Calculated properties

(100) face of Si<sub>0.5</sub>Ge<sub>0.5</sub> with a dimer reconstruction of 2×1 periodicity and one chemisorbed chlorine per dimer atom, one impact of a neutral 25 eV Ne atom, normal incidence, aimed 0.1 Å from the highest Si atom, on a line passing 0.64 Å from an Cl 1.9 Å above the top and 0.10 Å from an Si at the top, slab at 0 K; r2SCAN molecular dynamics (remark: not checked against measurements; one trajectory, not a mean); final kinetic energy of the scattered Ne atom: 3.23 eV; scattered Ne energy normalized to its incident energy: 12.9 %; angle between the outgoing direction of the reflected Ne and the surface normal: 53 °; angle between the incident and final velocities of the scattered Ne: 127 °